formula & symmetry & system & method & lowest optical phonon frequency at Γ (imaginary shown as negative) [cm⁻¹] \\
\hline
Au2LiSb & P4/mmm & - & GGA-PBEsol & 55.67 \\
As2O4Sr3Te2 & R-3m & - & rVV10 & -37.54 \\
Ba5SrLa2Zn8 & I4/mmm & - & PET-MAD-S 1.6 (machine-learned potential) & 29.98 \\
elemental silicon-III & - & - & Tersoff (force field) & 178.4 \\
CdI2-type hafnium(IV) telluride & - & - & r²SCAN+D3(BJ) & 93.61 \\
Ni3Sb2 & Ibam & - & MACE-MPA-0 (machine-learned potential) & 48.65 \\
Se2SnSr & Cm & - & MACE-MPA-0 (machine-learned potential) & -36.55 \\
C3H12GaN & R3m & at a pressure of 2 GPa & PET-MAD-S 1.6+D3(BJ) (machine-learned potential) & -134.0 \\
Hg2U & P6/mmm & (0001) biaxial strain, ε = +2.4% & MACE-MPA-0 (machine-learned potential) & 45.57 \\
Al2FePd & P4/mmm & - & HSE12s & 152.5 \\
Mo2Ta & Fd-3m & - & GGA-PBEsol & 109.5 \\
CaO6PbSe & P312 & - & SevenNet-l3i5 (machine-learned potential) & 74.54 \\